Computed values

gas-phase reaction Hf(vinyl)Cl3 → HfHCl3 + C2H2; transition-state theory on r²SCAN-D4//PBE0-D3(BJ) (remark: not checked against measurements; the saddle lies below the separated products); base-10 logarithm of the high-pressure limiting rate constant (in s⁻¹) at 200 °C -7.1; base-10 logarithm of the high-pressure limiting rate constant (in s⁻¹) at 300 °C -3.5; base-10 logarithm of the high-pressure limiting rate constant (in s⁻¹) at 400 °C -1.0
gas-phase reaction BiH2(NHtBu) → BiH + tBuNH2; transition-state theory on r²SCAN-D4//PBE0-D3(BJ) (remark: not checked against measurements; the products need a change of spin); base-10 logarithm of the high-pressure limiting rate constant (in s⁻¹) at 200 °C -1.4; base-10 logarithm of the high-pressure limiting rate constant (in s⁻¹) at 300 °C 1.2; base-10 logarithm of the high-pressure limiting rate constant (in s⁻¹) at 400 °C 3.0
gas-phase reaction ZnH(OMe) → ZnH2 + HCHO; transition-state theory on PBE0-D3(BJ) (remark: not checked against measurements); base-10 logarithm of the high-pressure limiting rate constant (in s⁻¹) at 200 °C -4.0; base-10 logarithm of the high-pressure limiting rate constant (in s⁻¹) at 300 °C -1.0; base-10 logarithm of the high-pressure limiting rate constant (in s⁻¹) at 400 °C 1.2
gas-phase reaction Al(NEtMe)3 → AlH(NEtMe)2 + MeN=CHMe; transition-state theory on CCSD(T)//PBE0-D3(BJ) (remark: not checked against measurements); base-10 logarithm of the high-pressure limiting rate constant (in s⁻¹) at 200 °C -5.4; base-10 logarithm of the high-pressure limiting rate constant (in s⁻¹) at 300 °C -2.2; base-10 logarithm of the high-pressure limiting rate constant (in s⁻¹) at 400 °C 0.1
gas-phase reaction Zn(NiPr2)2 → Zn(NHiPr)(NiPr2) + propene; transition-state theory on r²SCAN-D4//PBE0-D3(BJ) (remark: not checked against measurements); base-10 logarithm of the high-pressure limiting rate constant (in s⁻¹) at 200 °C -13.9; base-10 logarithm of the high-pressure limiting rate constant (in s⁻¹) at 300 °C -9.1; base-10 logarithm of the high-pressure limiting rate constant (in s⁻¹) at 400 °C -5.6
gas-phase reaction Pb(OtBu)2 → Pb(OH)(OtBu) + Me2C=CH2; transition-state theory on CCSD(T)//PBE0-D3(BJ) (remark: not checked against measurements); base-10 logarithm of the high-pressure limiting rate constant (in s⁻¹) at 200 °C -13.7; base-10 logarithm of the high-pressure limiting rate constant (in s⁻¹) at 300 °C -8.9; base-10 logarithm of the high-pressure limiting rate constant (in s⁻¹) at 400 °C -5.5
gas-phase reaction Sn(NEt2)2 → SnH(NEt2) + EtN=CHMe; transition-state theory on ωB97M-V//PBE0-D3(BJ) (remark: not checked against measurements); base-10 logarithm of the high-pressure limiting rate constant (in s⁻¹) at 200 °C -0.2; base-10 logarithm of the high-pressure limiting rate constant (in s⁻¹) at 300 °C 2.2; base-10 logarithm of the high-pressure limiting rate constant (in s⁻¹) at 400 °C 3.9
gas-phase reaction Ag(OEt) → AgH + MeCHO; transition-state theory on ωB97M-V//PBE0-D3(BJ) (remark: not checked against measurements); base-10 logarithm of the high-pressure limiting rate constant (in s⁻¹) at 200 °C 1.6; base-10 logarithm of the high-pressure limiting rate constant (in s⁻¹) at 300 °C 3.7; base-10 logarithm of the high-pressure limiting rate constant (in s⁻¹) at 400 °C 5.1
the gas-phase reaction ZnMe(NEtMe) → ZnMe(NHMe) + C2H4; transition-state theory on CCSD(T)//PBE0-D3(BJ) (remark: not checked against measurements); base-10 logarithm of the high-pressure limiting rate constant (in s⁻¹) at 200 °C -16.0; base-10 logarithm of the high-pressure limiting rate constant (in s⁻¹) at 300 °C -10.9; base-10 logarithm of the high-pressure limiting rate constant (in s⁻¹) at 400 °C -7.2
gas-phase reaction SiF3(OEt) → SiF3(OH) + C2H4; transition-state theory on ωB97M(2)//PBE0-D3(BJ) (remark: not checked against measurements); base-10 logarithm of the high-pressure limiting rate constant (in s⁻¹) at 200 °C -13.8; base-10 logarithm of the high-pressure limiting rate constant (in s⁻¹) at 300 °C -9.0; base-10 logarithm of the high-pressure limiting rate constant (in s⁻¹) at 400 °C -5.6
gas-phase reaction Zn(NEt2)2 → ZnH(NEt2) + EtN=CHMe; transition-state theory on PBE0-D3(BJ) (remark: not checked against measurements); base-10 logarithm of the high-pressure limiting rate constant (in s⁻¹) at 200 °C -6.2; base-10 logarithm of the high-pressure limiting rate constant (in s⁻¹) at 300 °C -2.7; base-10 logarithm of the high-pressure limiting rate constant (in s⁻¹) at 400 °C -0.2
gas-phase reaction MoHCl3 → MoCl2 + HCl; transition-state theory on ωB97M-V//PBE0-D3(BJ) (remark: not checked against measurements; spin-contaminated; the products need a change of spin); base-10 logarithm of the high-pressure limiting rate constant (in s⁻¹) at 200 °C -12.2; base-10 logarithm of the high-pressure limiting rate constant (in s⁻¹) at 300 °C -7.6; base-10 logarithm of the high-pressure limiting rate constant (in s⁻¹) at 400 °C -4.3